Computed values

Formula, System, Theory, Remark, Result
"clean Ge(111)-2x2, adatom model", "reaction In(CH3)3(g) → In(CH3)2* + CH3* (dissociative adsorption; In(CH3)2 goes to the Ge rest atom and CH3 to the Ge adatom) at an adatom and the nearest rest atom (bare Ge and bare Ge), 1.66 nm² cell", r²SCAN+rVV10, not checked against measurements, "binding energy before reaction (negative if bound) -0.95 eV; overall reaction energy, from the separated reactants to the product -1.80 eV"
"W(110), with half a layer of O in threefold hollows (2×1)", "reaction H2 → H* + H* (dissociative adsorption), 1.13 nm² cell", RPBE//r²SCAN+rVV10, not checked against measurements, "binding energy before reaction (negative if bound) 0.03 eV; overall reaction energy, from the separated reactants to the product -0.63 eV"
"GaN(0001), with three F for every four top Ga atoms", "etch step *GaF2 + HF(g) → *GaF2-F + H (on 1 N) (HF splitting its H-F bond), 1.05 nm² cell", rev-vdW-DF2//r²SCAN+rVV10, not checked against measurements; the polar slab has an unscreened field, initial-state adsorption energy E_ads (negative values indicate binding) -1.03 eV
α-cristobalite SiO2(101) surface with 4.9 single silanol groups/nm², "reaction O-H* + SiI4 → O-SiI3* + HI (first ligand exchange), 1.63 nm² cell", r²SCAN+rVV10, not checked against measurements, initial-state adsorption energy ΔE_ads (negative if energetically favourable) -0.64 eV; energy of the separated products relative to the separated reactants -0.49 eV; E(separated products) − E(separated reactants) at the best site found -0.68 eV; reaction energy from isolated reactants to adsorbed products (before desorption) -0.90 eV; gaseous product desorption energy 0.41 eV
bare TiN(111) with Ti as the outermost layer, "etch step CHF3(g) → CHF2 (on 3 Ti) + F (on 3 Ti) (CHF3 breaking its C-F bond), 0.93 nm² cell", r²SCAN+rVV10, not checked against measurements; r2SCAN+rVV10's magnetism here may be an artefact, initial-state adsorption energy E_ads (negative values indicate binding) -0.26 eV
hydroxylated α-Al2O3(0001) surface with 15.3 nm⁻² of bridging OH, "reaction O-SiHCl2* + H2O → O-SiHCl(OH)* + HCl (co-reactant's ligand exchange; following O-H* + SiHCl3 → O-SiHCl2* + HCl; the grafted Si is bonded to one O of the surface), 1.37 nm² cell", rev-vdW-DF2//r²SCAN+rVV10, not checked against measurements, initial-state adsorption energy ΔE_ads (negative if energetically favourable) -0.65 eV; energy of the separated products relative to the separated reactants -0.10 eV; E(separated products) − E(separated reactants) at the best site found -0.25 eV; reaction energy from isolated reactants to adsorbed products (before desorption) -0.32 eV; gaseous product desorption energy 0.22 eV
OH-terminated anatase TiO2(001) with 4.7 terminal OH groups per nm², "reaction (O)2Ti(NMe2)2* + H2O → (O)2Ti(NMe2)(OH)* + HNMe2 (co-reactant's ligand exchange; following O-H* + Ti(NMe2)4 → O-Ti(NMe2)3* + HNMe2 and then O-H* + O-Ti(NMe2)3* → (O)2Ti(NMe2)2* + HNMe2; the grafted Ti is bonded to two O of the surface), 1.28 nm² cell", rev-vdW-DF2//r²SCAN+rVV10, not checked against measurements; other bonds change too; the starting fragment isn't quite the equation's, binding energy before reaction (negative if bound) -0.88 eV
clean IrO2(110), "etch step SF6(g) → 3 F (each on 1 Ir) + SF3 (on 1 O) (SF6 breaking its S-F bond), 1.20 nm² cell", rev-vdW-DF2//r²SCAN+rVV10, not checked against measurements, initial-state adsorption energy E_ads (negative values indicate binding) -0.39 eV
hydrogen-passivated silicon (111) surface, "reaction GeCl4(g) + H* → GeCl3* + HCl(g) (exchange with a surface group; the two bonds swap partners) at a surface Si atom, 1.15 nm² cell", r²SCAN+rVV10, not checked against measurements, "binding energy before reaction (negative if bound) -0.27 eV; overall reaction energy, from separated reactants to separated products -0.13 eV; reaction energy from separated reactants to adsorbed products, before desorption -0.36 eV; product desorption energy 0.23 eV"
β-Si3N4(0001) with a mixed termination of 6.0 NH and 6.0 F per nm², "etch step (*N)SiF3 + CH3F(g) → *N(CH3) + SiF4(g) (CH3F breaking the last Si-N back bond; once the site has reacted with 2 HF), 1.50 nm² cell", HSE06-D3(BJ)//r²SCAN+rVV10, not checked against measurements, binding energy of the reactant to the surface (negative if bound) -0.35 eV; energy of the separated products relative to the separated reactants -0.70 eV; reaction energy from separated reactants to adsorbed products -1.03 eV; desorption energy of the gas-phase product 0.33 eV
"amorphous Si2N2O with surface concentrations [NH2] = 1.7 nm⁻², [OH] = 3.4 nm⁻² and [NH] = 3.4 nm⁻²", "etch step (*O)Si(OH)3 + H2O(g) → *OH + Si(OH)4(g) (H2O breaking the last Si-O back bond, with a neighbouring group of the surface as the proton's relay; once the site has reacted with 2 H2O), at the Si that starts bonded to O at 1.62, O at 1.62, O at 1.63 and O at 1.63 Å, whose 1.62 Å bond breaks, 1.18 nm² cell", rev-vdW-DF2//r²SCAN+rVV10, "not checked against measurements; one patch of a glass that a learned potential made; one site of one small amorphous model; the surface is metastable, as it has a lower form", binding energy of the reactant to the surface (negative if bound) -0.47 eV; ΔEr for the most favorable site identified (isolated reactants → isolated products) 0.83 eV
otherwise unpassivated GaAs(110) surface, "reaction AsH2C(CH3)3(g) + CH3* → AsHC(CH3)3* + CH4(g) (exchange with a surface group; the molecule's H atom bonds to the surface group's C atom, and the rest of the molecule stays on the surface) at a surface Ga atom, a neighbouring As bears H, 1.35 nm² cell", RPBE//r²SCAN+rVV10, not checked against measurements, "binding energy before reaction (negative if bound) -0.04 eV; overall reaction energy, from separated reactants to separated products -0.51 eV; energy of the separated products relative to the separated reactants, at the best site found -0.61 eV; reaction energy from separated reactants to adsorbed products, before desorption -0.31 eV; product desorption energy -0.21 eV"
clean Cu2O(111) surface, "etch step *Cu + *OH + HCl(g) → *Cu-Cl + H2O(g) (HCl turning OH into H2O; once the site has reacted with 1 HCl), 1.24 nm² cell", r²SCAN+rVV10, "not checked against measurements; other bonds change too; the surface is metastable, as it has a lower form", binding energy of the reactant to the surface (negative if bound) -0.47 eV; energy of the separated products relative to the separated reactants -1.06 eV; ΔEr for the most favorable site identified (isolated reactants → isolated products) -1.06 eV; reaction energy from separated reactants to adsorbed products -1.43 eV; desorption energy of the gas-phase product 0.37 eV
otherwise clean InN(10-10), "reaction NH3(g) + H* → NH2* + H2(g) (exchange with a surface group; the molecule's H atom bonds to the surface group's H atom, and the rest of the molecule stays on the surface) at a surface In atom, 1.61 nm² cell", HSE06-D3(BJ)//r²SCAN+rVV10, not checked against measurements, "binding energy before reaction (negative if bound) -1.53 eV; overall reaction energy, from separated reactants to separated products -0.14 eV; reaction energy from separated reactants to adsorbed products, before desorption -0.31 eV; product desorption energy 0.17 eV"
H-covered AlN(000-1), "reaction GaCl(g) + H* → GaHCl* (insertion in a surface bond) at a surface N atom, H on three top atoms in four, 1.00 nm² cell", RPBE//r²SCAN+rVV10, not checked against measurements, initial-state adsorption energy ΔE_ads (negative if energetically favourable) -0.62 eV; ΔE from reactants at infinite separation to product 0.03 eV
"2×1-reconstructed Si(001) with rebonded SB steps, otherwise H-terminated", "reaction B2H6(g) → BH3* + BH3(g) (dissociative adsorption) at two neighbouring rebonded atoms at a step's foot (bare Ge and bare Ge), 4.73 nm² cell", RPBE//r²SCAN+rVV10, not checked against measurements, "binding energy before reaction (negative if bound) 0.11 eV; overall reaction energy, from separated reactants to separated products 0.87 eV"